DFT results

formula; space group; case; theory; remark; result
HZO (HfZrO4); No. 7; V_O–C_O center, polar orthorhombic phase, Hf and Zr in alternate (001) planes, charge +1, spin 1/2, on the O site with 2 Hf and 2 Zr at a mean 2.19 Å and the O site with 2 Hf and 2 Zr at a mean 2.19 Å, about C1 symmetry, nucleus: Hf with 5 O at 2.04 to 2.20 Å and 1 C at 2.19 Å, 2.19 Å from the atom with the most spin; PBEsol on HSE06 geometries; "this charge is never the stable one; the isotropic part lacks core polarization"; "isotropic ¹⁷⁷Hf hyperfine coupling a -16.9 MHz; axial ¹⁷⁷Hf hyperfine coupling b (A∥ = a + 2b) 0.86 MHz"
SiH3(NMe2) adsorbed on bare rutile TiO2(110); -; coverage 0.87 per nm², intact; r2SCAN+rVV10; at best metastable, as a reacted form is lower in r2SCAN+rVV10; "net Bader charge on the adsorbate 0.13 e; vacuum level shift on adsorption -0.84 eV"
monoclinic ZrO2, space group P21/c, doped with erbium (12.5% of cation sites) and containing 3.12% compensating oxygen vacancies; -; σ = 0, single SQS configuration, Zr28Er4O62; LDA; not checked against measurements; mean optical permittivity 5.11
splitting of SiI3CH3* into CH3* and SiI3* on the tetragonal MoSi2(112) surface with silicon as the outermost layer; -; -; r2SCAN+rVV10//rev-vdW-DF2; not checked against measurements; reaction energy (each species adsorbed separately) -1.34 eV
amorphous In-Ga-Zn oxide (In:Ga:Zn = 10:1:1); -; Zn atom (bonded to 5 O at 2.00 to 2.34 Å), defect-free, quenched sample 3; r2SCAN with semicore states; "such values missed their lab check; a learned potential made the glass"; quadrupole coupling C_Q of ⁶⁷Zn -8.3 MHz
gaseous W(CO)2(N2)⁺; -; quartet, cation of: dicarbonyl(dinitrogen)tungsten; ωB97M-V//ωB97X-D3(BJ); -; electronic energy of the doublet relative to the quartet 0.19 eV
hybrid organosilica glass (SiCOH) with CH2 substituted for one in four bridging oxygens (simulation cell Si32C16O48H32); -; reaction Si-O + HBr → Si-Br + H-O of one molecule with one Si-O bond, for the bond with the lowest-energy transition state found; r2SCAN+rVV10; "barely checked against measurements; the glass is a bond-switching model; probably about 0.2 eV too low, to judge by coupled cluster on molecules; the attacked bond doesn't fully break"; activation barrier (from the molecule's lowest state beside the bond) 1.06 eV
polar orthorhombic (Pca21) HfO2 with Ca on 3.12% of the cation sites and compensating vacancies on 1.56% of the O sites; -; (111) film at +1% biaxial strain, one quasi-random Hf31CaO63 cell, lowest unconstrained path found for polarization reversal in 32 formula units; PBEsol; not checked against measurements; switching barrier 49.8 meV per formula unit